Computed values

| formula | space group | system | theory | remark | formation enthalpy [eV] |
|---|---|---|---|---|---|
| Zr-Pd-Ag compound ZrPd<sub>5</sub>Ag<sub>2</sub> | I4/mmm, No. 139 | neutral hydrogen interstitial, 32-atom cell, μ<sub>i</sub> = μ<sub>i</sub>(pure element) | GGA-PBEsol | - | -0.13 |
| Hf2SiAsTe2 | - | neutral Si vacancy in a sheet, 54-atom cell, from the pure elements | GGA-PBEsol | - | 1.10 |
| Sc-Ag-In compound Sc<sub>3</sub>AgIn<sub>2</sub> | P4/mmm, No. 123 | neutral nitrogen interstitial, 24-atom cell, μ<sub>i</sub> = μ<sub>i</sub>(pure element) | HSE | doubtful: it includes the strain energy of another functional's geometry | -1.75 |
| platinum palladium sulfide (Pt<sub>4</sub>PdS<sub>8</sub>) | R-3m, No. 166 | neutral platinum-site vacancy (site 2 of 2), 26-atom cell, μ<sub>i</sub> = μ<sub>i</sub>(pure element) | LDA | doubtful: it includes the strain energy of another functional's geometry | 1.58 |
| Sn5Ge4Si3 | Pm | neutral Si vacancy (next to 4 Sn), 24-atom cell, from the pure elements | PET-OMat-S (machine-learned potential) | - | 0.83 |
| K4AgAuP2 | C2/m | neutral P-on-Ag antisite, 32-atom cell, from the pure elements | HSE | doubtful: it includes the strain energy of another functional's geometry | 0.92 |
| Mg3LaAl8 | P3 | neutral Mg-on-Al antisite (site 2 of 4), 36-atom cell, from the pure elements | PET-OMAD-S (machine-learned potential) | - | 0.25 |
| BiSO | I4/mmm | neutral Bi vacancy, 30-atom cell, from the pure elements | MACE-MPA-0 (machine-learned potential) | - | 2.46 |
| magnesium cadmium telluride (MgCd<sub>5</sub>Te<sub>6</sub>) | P-4m2, No. 115 | neutral magnesium antisite on the cadmium site (site 1 of 3), 24-atom cell, μ<sub>i</sub> = μ<sub>i</sub>(pure element) | BEEF-vdW | - | -0.87 |
| V-Mn-Ga compound VMnGa | I4mm, No. 107 | neutral vanadium antisite on the gallium site, 27-atom cell, μ<sub>i</sub> = μ<sub>i</sub>(pure element) | r²SCAN+SOC | - | -0.42 |
| barium yttrium zirconium oxide (Ba<sub>2</sub>YZrO<sub>6</sub>) | C2/m, No. 12 | neutral oxygen-site vacancy (4-fold site), 30-atom cell, μ<sub>i</sub> = μ<sub>i</sub>(pure element) | GGA-PBEsol | - | -0.18 |
| Al7P4Sb3 | R3 | neutral Sb vacancy, 42-atom cell, from the pure elements | LAK | doubtful: it includes the strain energy of another functional's geometry | 3.67 |
| Hf-Pt-Cu-In compound HfPtCuIn | F-43m, No. 216 | neutral oxygen interstitial, 32-atom cell, μ<sub>i</sub> = μ<sub>i</sub>(pure element) | HSE | doubtful: it includes the strain energy of another functional's geometry | -1.02 |
| Si<sub>5</sub>GeSn<sub>4</sub> | I-4m2, No. 119 | neutral tin-site vacancy (site 2 of 2), 30-atom cell, μ<sub>i</sub> = μ<sub>i</sub>(pure element) | HSE | doubtful: it includes the strain energy of another functional's geometry | 2.60 |
| Ba-In-Ga compound Ba<sub>2</sub>InGa<sub>3</sub> | Fmmm, No. 69 | neutral gallium-site vacancy (site 2 of 2), 24-atom cell, μ<sub>i</sub> = μ<sub>i</sub>(pure element) | optB88-vdW | doubtful: it includes the strain energy of another functional's geometry | 1.53 |
| strontium palladium phosphide (Sr<sub>2</sub>Pd<sub>5</sub>P<sub>2</sub>) | P4/mmm, No. 123 | neutral palladium-site vacancy (12-fold site), 36-atom cell, μ<sub>i</sub> = μ<sub>i</sub>(pure element) | PET-OMAD-S (machine-learned potential) | - | 1.00 |
| cesium lead chloride (CsPb<sub>2</sub>Cl<sub>5</sub>) | Immm, No. 71 | neutral cesium-site vacancy, 32-atom cell, μ<sub>i</sub> = μ<sub>i</sub>(pure element) | HSE | doubtful: it includes the strain energy of another functional's geometry | 5.42 |
| Al<sub>6</sub>AsSb<sub>5</sub> | Cm, No. 8 | neutral arsenic antisite on the aluminum site (site 5 of 6), 48-atom cell, μ<sub>i</sub> = μ<sub>i</sub>(pure element) | r²SCAN | - | 1.76 |
| Co2NiCu | P3m1 | neutral Co vacancy (next to 9 Co and 3 Ni), 36-atom cell, from the pure elements | MACE-MPA-0 (machine-learned potential) | - | 1.63 |
| ScTi2Ir9 | P4/mmm | neutral Ti-on-Sc antisite, 48-atom cell, from the pure elements | HSE | doubtful: it includes the strain energy of another functional's geometry | -0.60 |
| cesium potassium sulfide (CsKS) | P4/nmm, No. 129 | neutral potassium-site vacancy, 24-atom cell, μ<sub>i</sub> = μ<sub>i</sub>(pure element) | r²SCAN | - | 2.77 |
| barium molybdenum telluride (BaMo<sub>6</sub>Te<sub>8</sub>) | R-3, No. 148 | neutral molybdenum-site vacancy, 30-atom cell, μ<sub>i</sub> = μ<sub>i</sub>(pure element) | PET-OMAD-S (machine-learned potential) | - | 1.96 |
| La<sub>2</sub>Ir<sub>4</sub>GeAs<sub>3</sub> | P-4m2, No. 115 | neutral interstitial arsenic, 30-atom cell, μ<sub>i</sub> = μ<sub>i</sub>(pure element) | PET-OMat-S (machine-learned potential) | - | 3.18 |
| Ti-V-Pd compound Ti<sub>4</sub>VPd<sub>3</sub> | P4/mmm, No. 123 | neutral titanium-site vacancy (next to 8 Pd and 4 Ti), 32-atom cell, μ<sub>i</sub> = μ<sub>i</sub>(pure element) | r²SCAN | doubtful: it includes the strain energy of another functional's geometry | 1.39 |